Relaxed structures from a DFT study of interstitial N at the threading mixed (a+c) dislocation in AlN (P63mc)

They can include metastable forms and reference structures, such as a clean host or a free molecule. Learned potentials proposed many of the starting structures, and made any amorphous part.

The defect in the dipole's cell (Al336N337, charge +1), relaxed in r2SCAN:
673
Lattice="18.421 -18.8895 1.8583 18.7425 18.8895 -2.6399 0 0 9.9566" pbc="T T T"
N 22.887 11.658 -1.551
N 16.699 11.753 -1.479
Al 27.472 7.252 -1.382
N 19.823 11.702 -1.434
N 15.291 14.516 -1.378
Al 25.931 9.856 -1.266
N 18.459 14.422 -1.259
N 21.55 14.377 -1.289
Al 24.414 7.22 -1.074
Al 13.495 9.953 -1.147
Al 26.006 4.603 -1.021
Al 15.104 7.211 -0.999
Al 22.864 9.877 -1.002
Al 24.457 12.52 -1.023
N 17.3 17.147 -0.979
N 20.386 17.095 -0.984
Al 18.247 7.22 -0.886
Al 21.351 7.208 -0.911
Al 16.647 9.929 -0.945
Al 19.777 9.9 -0.896
Al 15.134 12.666 -0.941
Al 27.724 2.098 -0.756
Al 16.821 4.518 -0.797
Al 19.936 4.522 -0.768
Al 23.001 4.528 -0.837
Al 18.294 12.603 -0.803
Al 21.4 12.571 -0.829
Al 24.781 1.859 -0.666
Al 34.619 0.974 -0.639
Al 31.705 1.284 -0.569
Al 18.664 1.818 -0.577
Al 21.737 1.82 -0.599
Al 16.949 15.329 -0.612
Al 20.063 15.282 -0.586
Al 29.593 -0.376 -0.506
Al 23.576 -0.882 -0.38
Al 26.647 -0.791 -0.391
N 31.927 4.674 -0.268
Al 18.905 18.006 -0.283
Al 25.454 -3.558 -0.099
Al 9.443 0.451 -0.077
Al 33.48 3.721 -0.059
N 30.396 -4.267 -0.01
N 7.105 4.422 -0.016
Al 28.663 -3.443 0.128
Al 6.561 0.775 0.051
Al 3.518 0.864 0.058
Al 27.195 -6.228 0.195
Al 13.178 -3.691 0.234
N 28.929 4.713 0.347
N 8.841 7.114 0.306
Al 5.445 3.54 0.386
Al 30.476 3.789 0.523
N 10.379 4.279 0.481
N 27.436 7.26 0.5
N 10.409 9.938 0.466
Al 30.358 -6.117 0.557
N 8.716 -4.674 0.632
Al 8.628 3.438 0.602
N 25.892 9.88 0.621
Al 11.767 -6.382 0.711
Al 7.203 6.216 0.702
N 11.965 7.13 0.657
N 7.169 -7.281 0.791
N 24.402 7.214 0.811
N 13.518 9.962 0.77
N 32.61 -1.582 0.878
N 26.039 4.564 0.858
Al 29.016 6.423 0.939
N 15.12 7.203 0.914
N 22.842 9.889 0.89
N 24.407 12.558 0.865
Al 10.253 -9.024 0.982
Al 10.272 -3.884 1.001
N 13.673 4.417 0.965
Al 10.365 6.133 1.046
N 18.259 7.215 1.018
N 21.353 7.204 0.985
N 16.657 9.936 0.963
N 19.771 9.909 1.003
N 15.151 12.688 0.97
Al 32.219 -3.407 1.078
N 27.945 2 1.106
N 16.845 4.499 1.111
N 19.96 4.509 1.132
N 23.027 4.511 1.055
Al 27.466 9.017 1.057
N 18.281 12.625 1.1
N 21.367 12.597 1.067
Al 8.742 -6.421 1.204
N 5.816 -4.58 1.161
N 24.855 1.831 1.226
Al 11.937 8.985 1.201
N 34.564 1.011 1.26
N 31.538 1.301 1.274
N 12.499 1.611 1.328
N 15.601 1.762 1.315
N 18.693 1.8 1.325
N 21.777 1.803 1.301
Al 25.969 6.359 1.322
N 20.011 15.319 1.315
N 16.906 15.359 1.293
N 29.547 -0.447 1.352
Al 27.632 3.799 1.432
Al 13.552 6.264 1.42
Al 24.399 8.989 1.375
Al 13.517 11.796 1.364
N 7.791 -1.974 1.494
N 20.521 -0.911 1.535
N 23.602 -0.898 1.519
N 26.661 -0.822 1.495
Al 12.158 3.44 1.54
Al 22.913 6.311 1.549
Al 15.071 9.031 1.461
Al 22.903 11.653 1.538
N 4.723 -1.84 1.598
N 11.315 -1.34 1.629
N 14.349 -1.001 1.635
N 17.436 -0.924 1.57
Al 34.262 -0.814 1.589
Al 24.594 3.639 1.647
Al 16.705 6.319 1.598
Al 19.825 6.315 1.635
Al 18.212 9.019 1.581
Al 21.322 8.993 1.553
Al 16.686 11.735 1.592
Al 19.822 11.69 1.645
N 18.852 18.049 1.615
N 22.338 -14.383 1.709
N 19.23 -14.336 1.724
Al 7.38 -3.755 1.725
N 22.346 -3.619 1.739
Al 15.313 3.582 1.718
Al 15.259 14.468 1.686
N 19.243 -3.621 1.757
N 25.481 -3.581 1.808
Al 31.306 -0.521 1.763
N 9.415 0.483 1.786
Al 18.437 3.614 1.777
Al 21.53 3.613 1.755
N 33.424 3.748 1.799
Al 18.439 14.392 1.815
Al 21.537 14.355 1.794
Al 18.894 -17.987 1.944
N 16.186 -14.264 1.878
N 20.939 -11.684 1.873
N 24.087 -11.727 1.933
N 22.553 -9.015 1.939
N 20.94 -6.319 1.88
N 24.069 -6.313 1.922
N 16.173 -3.643 1.865
N 6.567 0.815 1.94
Al 23.356 0.918 1.939
Al 26.468 1.01 1.86
N 17.841 -11.646 1.973
N 19.431 -8.994 1.961
N 17.84 -6.318 1.963
Al 4.388 -3.648 1.974
N 28.671 -3.434 2.014
Al 14.124 0.829 2.009
N 3.527 0.893 1.956
Al 17.189 0.893 1.992
Al 20.269 0.903 1.976
Al 29.652 1.538 1.954
Al 33.121 1.965 2.044
N 16.337 -8.993 2.132
N 25.7 -9.012 2.062
N 27.223 -6.237 2.104
N 13.152 -3.768 2.102
Al 17.285 17.114 2.092
Al 20.362 17.068 2.091
Al 20.755 -15.295 2.211
N 14.76 -11.623 2.241
N 14.777 -6.352 2.186
Al 19.013 -1.808 2.211
Al 22.096 -1.802 2.187
Al 25.189 -1.753 2.197
Al 28.284 -1.588 2.178
Al 11.174 0.518 2.174
Al 17.7 -15.255 2.292
Al 15.943 -1.832 2.283
Al 9.481 -1.484 2.328
Al 6.342 -1.02 2.274
Al 3.243 -0.927 2.328
N 5.463 3.575 2.293
Al 22.484 -12.612 2.425
Al 20.814 -4.509 2.381
Al 23.937 -4.492 2.406
Al 12.896 -1.977 2.394
N 30.374 3.568 2.352
Al 19.384 -12.578 2.451
Al 20.988 -9.9 2.514
N 13.267 -8.985 2.454
Al 19.405 -7.202 2.527
Al 22.509 -7.208 2.499
N 30.407 -6.109 2.48
Al 17.739 -4.514 2.455
N 8.642 3.441 2.492
Al 16.326 -12.531 2.638
Al 17.903 -9.88 2.62
Al 24.111 -9.921 2.559
Al 25.653 -7.182 2.606
N 11.717 -6.355 2.59
Al 27.121 -4.389 2.553
Al 8.198 1.595 2.647
N 7.23 6.233 2.612
N 11.726 -11.607 2.683
Al 16.342 -7.214 2.694
Al 14.718 -4.561 2.654
Al 5.123 1.744 2.653
Al 2.052 1.801 2.657
Al 31.912 4.513 2.733
Al 27.25 -9.934 2.755
N 10.146 -3.673 2.772
N 28.979 6.297 2.825
Al 14.838 -9.869 2.881
N 10.205 -9.005 2.864
Al 28.801 -7.102 2.871
N 27.429 8.959 2.94
Al 13.297 -7.218 3.013
N 32.171 -3.41 2.966
Al 7.109 4.381 3.048
N 10.42 6.134 2.968
Al 13.295 -12.492 3.058
N 8.688 -6.371 3.084
Al 11.704 -4.564 3.105
Al 30.437 -4.279 3.079
N 11.972 8.975 3.118
N 25.925 6.314 3.205
Al 11.789 -9.859 3.273
N 27.552 3.694 3.31
N 13.58 6.249 3.331
N 24.366 8.966 3.263
N 13.541 11.811 3.282
N 12.139 3.45 3.433
N 22.881 6.284 3.443
Al 8.811 7.099 3.367
N 15.088 9.031 3.372
N 21.305 8.986 3.449
N 22.888 11.657 3.427
Al 10.263 -7.254 3.454
N 34.22 -0.772 3.484
N 24.546 3.596 3.537
Al 29.18 4.538 3.518
N 16.702 6.306 3.504
N 19.805 6.299 3.536
N 18.21 9.021 3.484
Al 10.381 9.926 3.527
N 19.822 11.704 3.545
N 16.695 11.761 3.502
N 7.28 -3.671 3.592
N 31.287 -0.537 3.635
N 15.293 3.561 3.625
Al 10.421 4.303 3.565
Al 27.497 7.209 3.585
N 15.279 14.541 3.607
Al 8.834 -4.632 3.75
N 18.407 3.588 3.681
N 21.491 3.581 3.654
Al 11.947 7.136 3.717
Al 25.938 9.845 3.713
N 18.456 14.428 3.72
N 21.549 14.377 3.689
N 18.885 -17.954 3.844
N 23.307 0.879 3.839
N 26.399 0.951 3.758
N 29.522 1.331 3.835
Al 13.495 9.956 3.831
Al 7.215 -7.259 3.89
N 4.319 -3.602 3.866
N 14.097 0.793 3.905
N 17.154 0.859 3.891
N 20.227 0.869 3.877
N 33.046 2.015 3.92
Al 26.057 4.587 3.941
Al 24.426 7.211 3.903
Al 32.639 -1.652 3.97
N 11.155 0.547 4.049
Al 13.65 4.457 4.026
Al 15.104 7.212 3.979
Al 16.646 9.933 4.033
Al 22.867 9.874 3.976
Al 24.458 12.516 3.955
Al 15.129 12.678 4.038
N 20.385 17.097 3.994
N 17.296 17.166 3.999
N 20.762 -15.269 4.114
N 18.972 -1.843 4.11
N 22.06 -1.835 4.088
N 25.157 -1.795 4.101
N 28.237 -1.671 4.081
Al 23.021 4.524 4.138
Al 18.248 7.221 4.092
Al 21.355 7.206 4.067
Al 19.778 9.9 4.082
Al 21.4 12.57 4.149
N 17.685 -15.23 4.189
N 15.902 -1.873 4.18
N 9.423 -1.382 4.229
N 6.281 -0.966 4.177
N 3.183 -0.88 4.229
Al 31.399 1.253 4.248
Al 27.846 2.023 4.186
Al 16.824 4.518 4.181
Al 19.943 4.522 4.21
Al 18.293 12.607 4.176
N 19.377 -12.562 4.348
N 22.493 -12.59 4.328
Al 5.829 -4.6 4.26
N 17.696 -4.545 4.349
N 20.786 -4.532 4.281
N 23.922 -4.515 4.313
N 12.876 -2.034 4.274
Al 34.515 0.965 4.331
Al 24.818 1.854 4.298
N 20.98 -9.893 4.414
N 19.38 -7.213 4.423
N 22.501 -7.215 4.403
Al 29.575 -0.512 4.41
Al 12.5 1.674 4.398
Al 15.583 1.79 4.389
Al 18.667 1.818 4.401
Al 21.747 1.82 4.377
Al 16.949 15.342 4.366
Al 20.064 15.283 4.392
N 16.3 -12.524 4.526
N 17.877 -9.879 4.512
N 24.121 -9.916 4.467
N 25.663 -7.195 4.52
N 14.655 -4.601 4.539
N 27.119 -4.431 4.472
N 8.144 1.659 4.537
Al 17.413 -17.043 4.576
N 16.297 -7.234 4.584
Al 7.738 -2.047 4.592
Al 17.416 -0.901 4.647
Al 20.495 -0.894 4.612
Al 23.575 -0.879 4.599
Al 26.645 -0.797 4.585
N 1.993 1.844 4.555
N 5.075 1.792 4.552
N 31.792 4.565 4.638
N 27.278 -9.942 4.672
Al 4.693 -1.871 4.676
Al 11.286 -1.22 4.724
Al 14.334 -0.96 4.71
Al 18.908 18.008 4.698
Al 19.262 -14.372 4.809
Al 22.358 -14.413 4.784
N 14.793 -9.896 4.771
N 28.835 -7.117 4.79
Al 19.227 -3.605 4.836
Al 22.322 -3.602 4.812
Al 33.404 3.698 4.841
N 13.238 -12.562 4.931
N 13.237 -7.257 4.898
Al 25.452 -3.561 4.874
Al 9.441 0.452 4.902
Al 16.234 -14.316 4.987
Al 20.953 -11.697 4.952
Al 24.082 -11.741 5.001
Al 19.44 -8.993 5.042
Al 22.546 -9.013 5.013
Al 17.844 -6.307 5.047
Al 20.931 -6.307 4.958
Al 24.048 -6.302 4.994
N 11.619 -4.65 4.974
N 30.388 -4.255 4.972
Al 16.17 -3.618 4.95
Al 6.556 0.777 5.029
Al 3.505 0.865 5.036
N 7.102 4.422 4.963
Al 17.871 -11.664 5.058
Al 25.678 -9.017 5.129
Al 28.64 -3.453 5.101
N 11.739 -9.909 5.155
Al 16.362 -8.997 5.222
Al 27.19 -6.235 5.172
Al 13.177 -3.694 5.214
Al 14.811 -11.668 5.348
N 10.205 -7.298 5.335
Al 14.797 -6.335 5.281
N 8.839 7.113 5.285
Al 5.439 3.54 5.364
N 29.117 4.506 5.45
N 10.409 9.936 5.444
Al 13.308 -9.005 5.547
Al 30.357 -6.112 5.533
N 10.377 4.279 5.459
N 27.461 7.203 5.462
N 8.716 -4.679 5.611
Al 8.625 3.438 5.579
N 11.965 7.13 5.635
N 25.905 9.86 5.597
Al 11.767 -6.387 5.691
Al 7.201 6.215 5.68
N 13.518 9.963 5.748
Al 11.795 -11.652 5.786
N 7.171 -7.288 5.771
Al 30.654 3.552 5.832
N 26.045 4.559 5.818
N 24.412 7.207 5.791
N 24.412 12.55 5.842
N 32.625 -1.527 5.891
N 13.673 4.416 5.943
Al 29.043 6.337 5.871
N 15.12 7.203 5.892
N 16.655 9.939 5.941
N 22.847 9.886 5.868
N 15.146 12.7 5.947
Al 10.259 -9.037 5.965
Al 10.272 -3.889 5.981
N 23.03 4.51 6.03
Al 10.365 6.133 6.023
N 18.259 7.216 5.996
N 21.356 7.203 5.963
Al 27.478 8.978 6.021
N 19.772 9.909 5.981
N 21.368 12.595 6.045
N 5.816 -4.582 6.14
Al 32.211 -3.376 6.076
N 27.836 1.932 6.059
N 16.845 4.499 6.089
N 19.96 4.509 6.11
N 18.28 12.626 6.077
Al 8.743 -6.426 6.183
N 34.497 1.042 6.239
N 31.301 1.588 6.156
N 24.829 1.828 6.199
Al 11.937 8.984 6.179
N 29.574 -0.579 6.296
N 12.499 1.61 6.306
N 15.6 1.762 6.293
N 18.69 1.8 6.303
N 21.768 1.803 6.277
Al 25.978 6.345 6.299
Al 13.516 11.796 6.343
N 20.012 15.317 6.293
N 16.906 15.365 6.268
Al 27.594 3.723 6.368
Al 13.552 6.264 6.398
Al 15.071 9.031 6.439
Al 24.403 8.984 6.352
N 17.34 -17.002 6.472
N 7.791 -1.976 6.472
N 17.435 -0.924 6.549
N 20.52 -0.912 6.514
N 23.602 -0.899 6.5
N 26.666 -0.834 6.488
Al 12.157 3.44 6.518
Al 22.915 6.309 6.524
Al 21.323 8.993 6.53
Al 22.906 11.651 6.515
N 4.723 -1.84 6.576
N 11.315 -1.341 6.608
N 14.348 -1.002 6.613
Al 34.274 -0.794 6.591
Al 24.591 3.638 6.621
Al 16.705 6.319 6.576
Al 19.826 6.316 6.613
Al 18.212 9.02 6.558
Al 16.684 11.739 6.569
Al 19.822 11.689 6.623
N 18.857 18.048 6.596
N 22.33 -14.384 6.688
N 19.21 -14.342 6.706
Al 7.381 -3.757 6.703
N 19.242 -3.623 6.736
N 22.345 -3.621 6.717
Al 31.323 -0.456 6.721
Al 29.394 1.224 6.722
Al 15.313 3.582 6.696
Al 21.529 3.613 6.731
N 33.34 3.814 6.736
Al 15.256 14.48 6.666
N 16.172 -3.645 6.844
N 25.479 -3.59 6.783
N 9.414 0.482 6.764
Al 18.436 3.614 6.755
Al 18.438 14.392 6.793
Al 21.538 14.352 6.772
Al 18.856 -17.986 6.918
N 16.156 -14.281 6.87
N 20.933 -11.686 6.852
N 24.084 -11.728 6.911
N 19.426 -8.998 6.94
N 22.55 -9.017 6.917
N 17.837 -6.322 6.942
N 20.938 -6.321 6.858
N 24.067 -6.317 6.9
N 6.565 0.815 6.918
N 3.521 0.893 6.933
Al 23.336 0.917 6.916
Al 26.391 0.986 6.855
N 17.83 -11.654 6.951
N 25.698 -9.016 7.041
Al 4.389 -3.649 6.952
N 28.659 -3.46 7.004
Al 14.123 0.829 6.988
Al 17.187 0.893 6.97
Al 20.263 0.903 6.954
Al 33.088 2.027 7.015
N 16.33 -9.003 7.112
N 27.219 -6.247 7.084
N 13.151 -3.77 7.081
Al 17.289 17.108 7.077
Al 20.366 17.064 7.071
Al 20.742 -15.296 7.189
N 14.743 -11.655 7.234
N 14.774 -6.357 7.165
Al 19.012 -1.81 7.189
Al 22.095 -1.805 7.165
Al 25.185 -1.767 7.176
Al 28.28 -1.637 7.185
Al 11.174 0.517 7.152
Al 17.673 -15.263 7.274
Al 15.943 -1.833 7.262
Al 9.481 -1.484 7.305
Al 6.343 -1.021 7.252
Al 3.244 -0.928 7.306
N 5.46 3.575 7.271
Al 19.377 -12.581 7.429
Al 22.48 -12.613 7.403
N 13.261 -8.997 7.43
Al 17.737 -4.517 7.433
Al 20.813 -4.511 7.359
Al 23.934 -4.497 7.384
Al 12.895 -1.979 7.372
Al 20.985 -9.902 7.492
Al 24.109 -9.923 7.538
Al 19.403 -7.204 7.505
Al 22.507 -7.21 7.477
N 30.407 -6.111 7.455
Al 27.11 -4.406 7.536
N 8.639 3.44 7.469
Al 16.317 -12.544 7.622
Al 17.898 -9.886 7.598
Al 25.649 -7.187 7.586
N 11.715 -6.361 7.569
Al 14.717 -4.564 7.632
Al 8.197 1.595 7.624
Al 5.121 1.744 7.63
Al 2.048 1.802 7.633
N 7.229 6.233 7.59
N 11.728 -11.634 7.659
Al 27.249 -9.935 7.734
Al 16.339 -7.22 7.672
N 28.947 6.375 7.748
N 10.21 -9.02 7.845
Al 28.8 -7.106 7.848
N 10.146 -3.677 7.751
N 30.345 3.613 7.762
Al 14.827 -9.887 7.857
Al 32.001 4.644 7.861
N 10.419 6.134 7.946
N 27.421 8.978 7.908
Al 13.266 -12.574 7.994
Al 13.295 -7.227 7.99
N 32.155 -3.374 7.956
Al 7.107 4.381 8.025
N 8.69 -6.378 8.061
Al 11.704 -4.569 8.083
Al 30.428 -4.286 8.055
N 11.972 8.974 8.096
N 27.45 3.695 8.229
N 25.918 6.325 8.19
N 24.364 8.972 8.241
Al 11.79 -9.883 8.252
N 13.579 6.249 8.309
Al 8.811 7.099 8.345
N 13.541 11.805 8.26
Al 10.263 -7.265 8.432
N 12.139 3.45 8.411
N 22.875 6.286 8.42
N 15.088 9.029 8.35
N 21.304 8.987 8.427
N 34.235 -0.755 8.478
N 24.517 3.597 8.517
Al 10.421 4.303 8.544
Al 28.938 4.703 8.483
N 16.701 6.305 8.482
N 19.803 6.298 8.513
N 18.21 9.019 8.462
Al 10.381 9.926 8.505
N 7.282 -3.675 8.569
N 31.318 -0.369 8.586
N 29.342 1.448 8.599
N 15.291 3.561 8.603
N 21.48 3.58 8.631
Al 8.834 -4.637 8.727
N 18.403 3.588 8.659
Al 11.946 7.136 8.695
N 18.866 -17.951 8.818
N 4.321 -3.606 8.844
N 23.29 0.875 8.818
N 26.359 0.955 8.756
Al 7.22 -7.272 8.865
Al 32.614 -1.608 8.94
N 14.097 0.794 8.883
N 17.152 0.859 8.869
N 20.221 0.868 8.855
N 33.227 2.088 8.884
N 30.373 2.54 8.858
N 11.155 0.546 9.027
Al 13.649 4.456 9.004
N 20.752 -15.268 9.091
N 18.973 -1.844 9.088
N 22.061 -1.838 9.066
N 25.165 -1.798 9.076
N 28.291 -1.592 9.062
N 17.662 -15.226 9.168
Al 5.832 -4.606 9.236
N 15.903 -1.872 9.158
N 9.425 -1.384 9.207
N 6.284 -0.968 9.155
N 3.187 -0.882 9.207
N 19.372 -12.561 9.325
N 22.49 -12.59 9.306
N 17.697 -4.544 9.327
N 20.787 -4.533 9.259
N 23.925 -4.513 9.292
N 12.878 -2.033 9.251
N 20.98 -9.893 9.392
N 24.121 -9.915 9.446
N 19.38 -7.212 9.402
N 22.502 -7.214 9.381
Al 12.5 1.674 9.376
Al 15.582 1.791 9.367
N 16.293 -12.516 9.507
N 17.877 -9.878 9.49
N 25.665 -7.191 9.499
N 14.656 -4.598 9.517
N 27.129 -4.414 9.453
N 8.147 1.659 9.515
N 2.017 1.846 9.53
N 5.083 1.792 9.529
Al 17.403 -17.036 9.552
N 16.299 -7.23 9.561
Al 7.74 -2.05 9.57
Al 17.417 -0.901 9.625
Al 20.496 -0.895 9.59
N 14.791 -9.88 9.743
N 27.278 -9.942 9.65
Al 4.696 -1.875 9.654
Al 11.288 -1.22 9.702
Al 14.335 -0.959 9.688
Al 19.254 -14.37 9.787
Al 22.355 -14.413 9.762
N 28.835 -7.117 9.767
Al 19.228 -3.604 9.814
Al 22.323 -3.603 9.792
N 13.213 -12.534 9.886
Al 20.951 -11.697 9.93
N 13.239 -7.249 9.875
Al 20.931 -6.307 9.936
Al 16.171 -3.616 9.928
Al 16.213 -14.308 9.952
Al 17.87 -11.661 10.039
Al 24.081 -11.74 9.98
Al 19.441 -8.992 10.02
Al 22.546 -9.013 9.991
Al 17.845 -6.305 10.025
Al 24.049 -6.301 9.973
N 11.62 -4.645 9.952
N 11.74 -9.89 10.134
Al 25.679 -9.015 10.108
Al 16.364 -8.991 10.198
Al 14.807 -11.643 10.311
N 10.204 -7.288 10.311
Al 14.798 -6.331 10.258
Al 13.309 -8.993 10.526
Al 11.774 -11.622 10.763
N 17.408 -16.991 11.441
